the first transition state in the aqueous cleavage of the Si-H bond of SiH(SiH3)2-H (a cluster model of silicon) by water (4 further explicit waters, in pure water, associative path; at this point: Si-O forms and 2 H transfers) was studied in B3LYP-D4/C-PCM, where its d(Si–H) for the bond to the leaving group equals 1.495 angstrom, its imaginary frequency magnitude equals 715 cm⁻¹, its incipient Si–O bond length equals 1.988 angstrom and its angle θ between the incipient bond and the bond to the leaving group (LG) equals 87 degrees.
Within ωB97X-D3(BJ), the gas-phase ligand-exchange TS for IrH(CO)$_{4}$ + SiH$_{2}$Cl$_{2}$ → IrCl(CO)$_{4}$ + SiH$_{3}$Cl (singlet path) is found to have a d(Si–H) of the forming bond of 1.49 angstrom and a Mayer bond order of the incipient Si···H bond of 0.85.
the reaction SiH$_{2}$Cl$_{2}$(g) + SiH$_{4}$(g) → SiH$_{3}$SiHCl$_{2}$(g) + H$_{2}$(g) was studied in ωB97X-D3(BJ), where its internuclear separation of the reacting Si–H bond in the first reactant equals 1.47 angstrom, its Mayer bond index for the Si-H bond that reacts in the first reactant equals 0.94, its atomic charge of Si in the first reactant from Hirshfeld population analysis equals 0.35 e, its reacting H-Si bond distance in reactant 2 equals 1.48 angstrom and its H-Si Mayer BO (reacting bond, reactant 2) equals 0.96.
Within ωB97X-D3(BJ), the post-reaction complex for the gas-phase ligand metathesis SiH$_{2}$Cl$_{2}$ + Al(C$_{2}$H$_{5}$)$_{3}$ → SiHCl$_{2}$CH$_{2}$CH$_{3}$ + AlH(C$_{2}$H$_{5}$)$_{2}$ (singlet) is found to have an interatomic distance R(Si-H) for the bond cleaved during the reaction of 2.81 angstrom, a Si-H Mayer bond order (bond broken by the reaction) of 0.06, an interatomic distance R(Al-C) for the bond cleaved during the reaction of 4.02 angstrom, an Al-C Mayer bond order (bond broken by the reaction) of 0.00, a Si–C distance (bond formed in the reaction) of 1.85 angstrom and a Si-C Mayer bond order (bond formed by the reaction) of 1.12.
Within ωB97X-D3(BJ), the gas-phase oxidative addition of SiH$_{4}$ to Ir(acac)(CO) to give IrH(SiH$_{3}$)(acac)(CO) (acac: acetylacetonate) is found to have a Si–H distance in the product (broken bond) of 2.22 angstrom, a MBO of the broken Si–H bond in the product of 0.16, a product Ir-Si bond length (bond formed by the reaction) of 2.30 angstrom, a MBO of the newly formed Ir–Si bond in the product of 1.06, a product Ir-H bond length (bond formed by the reaction) of 1.58 angstrom and a MBO of the newly formed Ir–H bond in the product of 0.81.
Within B3LYP-D4/C-PCM, the second transition state in the aqueous oxidation of the Si-H bond of Si(OSiH3)3-H (a cluster model of silicon's native oxide) by HO2⁻ (3 further explicit waters, etchant at 1 mol/L, multistep oxidation; at this point: H-O forms, Si-H breaks, O-O breaks and H transfer) is found to have a d(Si–H) for the bond to the leaving group of 1.605 angstrom and an imaginary frequency magnitude of 636 cm⁻¹.
Within B3LYP-D4/C-PCM, the second transition state in the aqueous oxidation of the Si-H bond of SiH(GeH3)2-H (a cluster model of SiGe) by HO2⁻ (3 further explicit waters, etchant at 1 mol/L, multistep oxidation; at this point: H-O forms, Si-H breaks, O-O breaks and H transfer) is found to have a d(Si–H) for the bond to the leaving group of 1.611 angstrom and an imaginary frequency magnitude of 638 cm⁻¹.
Within B3LYP-D4/C-PCM, the second transition state in the aqueous cleavage of the Si-H bond of Si(GeH3)2(OH)-H (a cluster model of SiGe) by OH⁻ (3 further explicit waters, etchant at 1 mol/L, associative path; at this point: Si-H breaks) is found to have a d(Si–H) for the bond to the leaving group of 2.610 angstrom and an imaginary frequency magnitude of 95 cm⁻¹.
Within B3LYP-D4/C-PCM, the second intermediate in the aqueous cleavage of the Si-H bond of SiF3-H by water (3 further explicit waters, in pure water, associative path; at this point: adduct) is found to have a d(Si–H) for the bond to the leaving group of 1.473 angstrom, a Si–O bond distance (new bond) of 1.691 angstrom and an angle θ between the newly formed bond and the bond to the leaving group (LG) of 126 degrees.
Within B3LYP-D4/C-PCM, the second intermediate in the aqueous cleavage of the Si-H bond of Si(AsH2)(SiH3)(OH)-H (a cluster model of silicon with arsenic) by OH⁻ (3 further explicit waters, etchant at 1 mol/L, associative path; at this point: with the bond broken and a new group on the center) is found to have a d(Si–H) for the bond to the leaving group of 3.406 angstrom.
Within ωB97X-D3(BJ), gaseous SiHBrI⁺ (singlet, cation of: bromoiodosilyl radical) is found to have a d(Si–H) of 1.467 angstrom, a d(Si–Br) of 2.105 angstrom, a d(Si–I) of 2.295 angstrom, a bromine–silicon–hydrogen angle of 117 degrees, a bromine–silicon–iodine angle of 122 degrees and a hydrogen–silicon–iodine angle of 121 degrees.
the second transition state in the aqueous oxidation of the Si-H bond of Si-H on the dimer of a nine-atom cage cut from Si(100) and capped with H (a cluster model of silicon) by H2O2 (3 further explicit waters, etchant at 1 mol/L, multistep oxidation; at this point: H-O forms, Si-H breaks and O-O breaks) was studied in B3LYP-D4/C-PCM, where its d(Si–H) for the bond to the leaving group equals 1.550 angstrom and its imaginary frequency magnitude equals 556 cm⁻¹.
Within B3LYP-D4/C-PCM, aqueous Si(SiH3)(PH2)(OH)-H (before any attack on the bond shown by the dash) is found to have a d(Si–H) for the bond to the leaving group of 1.489 angstrom.
gaseous SiH3(NH2) (name: aminosilane) was studied in ωB97X-D3(BJ), where its central atom–ligand distance d(Si–H) equals 1.483 angstrom, its d(Si–N) equals 1.724 angstrom, its narrowest H–Si–H angle equals 107 degrees, its largest H–Si–H bond angle equals 111 degrees, its minimum bond angle θ(H–Si–N) equals 108 degrees and its largest H–Si–N bond angle equals 116 degrees.
Within ωB97X-D3(BJ), the gas-phase oxidative addition Ir(MeCp) + SiH4 → IrH(MeCp)(SiH3) is found to have a Si–H distance in the product (broken bond) of 2.59 angstrom, a MBO of the broken Si–H bond in the product of 0.06, a product Ir-Si bond length (bond formed by the reaction) of 2.34 angstrom, a MBO of the newly formed Ir–Si bond in the product of 1.02, a product Ir-H bond length (bond formed by the reaction) of 1.61 angstrom and a MBO of the newly formed Ir–H bond in the product of 0.88.
Within ωB97X-D3(BJ), the gas-phase oxidative addition Rh(CH2CHCH2)(CO)2 + SiH2Cl2 → RhH(CH2CHCH2)(SiHCl2)(CO)2 (remark: a species has a lower, rearranged form) is found to have a Si–H distance in the product (broken bond) of 2.32 angstrom, a MBO of the broken Si–H bond in the product of 0.12, a product Rh-Si bond length (bond formed by the reaction) of 2.30 angstrom, a MBO of the newly formed Rh–Si bond in the product of 0.87, a product Rh-H bond length (bond formed by the reaction) of 1.58 angstrom and a MBO of the newly formed Rh–H bond in the product of 0.78.